Calculations on NH2NH adsorbed on the (211) face of iridium with an existing adlayer of 1.6 EtCp/nm² (1.82 nm² cell) with optB88-vdW//rev-vdW-DF2 (remark: the same calculation in rev-vdW-DF2 missed its lab check on clean surfaces; the clean surface's cell may differ in width) yield an E_ads − E_ads(clean surface), positive if weaker of 0.22 eV.

With r2SCAN+rVV10, we obtain for one Ar atom in vitreous As2Se3 (at one cell's bottleneck, centred 2.15 Å from the nearest atom of the undisturbed glass, closest contact Ar to Se 3.10 Å, at the transition state) (remark: a learned potential made the glass; one of the path's saddles is unconfirmed, so the barrier may be too low; a lower path may be missing; the top is approximate, as no saddle converged) a net Bader charge of the argon atom of -0.05 e, a maximum host-atom displacement of 1.26 angstrom and a glass strain energy of 0.77 eV.

With rev-vdW-DF2, we obtain for the band of the antisymmetric Si-N stretch of NH bonded to two Si (one mode per cell) at the reacting site before the step Mo(CO)6 → Mo(CO)5* + CO on β-Si3N4(0001) functionalized with NH2 at 6.0/nm² and NH at 6.0/nm² (1.5 nm² cell) an average length of the stretching bonds of 1.718 angstrom.

Calculations on the recoil ejection of TiO from the surface of (100) surface of TiN, initially bare, where 8.4 N per nm² are each replaced by 2 O (kick along the outward normal to the group TiO as a whole with ligands that it shared with its neighbours, which has 3 Ti-O and 1 O-Ti bonds to the surface and whose Ti lies 0.61 Å below the highest atom, 0.71 nm² cell at 0 K, one trajectory after a recoil of 13.89 eV) with r2SCAN molecular dynamics yield a vertical displacement of TiO at 93.9 fs of 3.52 angstrom, a vertical displacement of TiO at 127.59 fs of 4.02 angstrom and a vertical displacement of TiO at 172.5 fs of 4.52 angstrom.